We ran r2SCAN+rVV10 with HSE06 band edges on a Fm3̄m Au (110) contact to Pmn2₁ AgCu₂PS₄ (010) (remark: this method failed a lab check: a barrier's change between two metals on one substrate) and found that its Schottky barrier height for electrons is 1.54 eV and its Schottky barrier height for holes is 0.956 eV. We ran HSE06 with r2SCAN's spin-orbit shift on a bilayer with SnS₂ on top of HfNBr and found that its calculated band gap E_g of HfNBr is 2.97 eV and its calculated band gap E_g of SnS₂ is 2.46 eV. When the Fm3̄m ZrN (100)/Pmn2₁ AgCd₂GaS₄ (100) interface is calculated with r2SCAN+rVV10, the shortest nearest-neighbor distance across the interface is 2.68 Å and the interface dipole potential is -2.31 eV. We ran r2SCAN+rVV10 on the P6/mmm BaAg₅ (0001)/Fm3̄m Ag (111) interface and found that its ideal work of separation (W_sep) is 2.14 J/m², its shortest nearest-neighbor distance across the interface is 2.83 Å and its V_CPD is -0.261 eV.